First-principles data

Compound & System & Method & Remark & Result \\
\hline
cubic ZrN & uniaxial strain ∥ [001]: +2.25%, transverse dimensions constant & rev-vdW-DF2 & without LO-TO splitting & highest optical phonon frequency at Γ 490 1/cm \\
ZrS2 & 2D slab, uniaxial strain εxx = +1%, x ∥ shortest lattice vector & r²SCAN & - & elastic strain energy 0.893 meV per atom; 2D uniaxial stress σ (positive in tension) 0.768 N/m \\